Calculated properties

According to r2SCAN meta-GGA, the hafnium zirconium titanium silicide HfZrTi2Si4 in #47 (at 12 GPa) has a DOS within ~0.2 eV of EF of 0.455 states/eV per atom.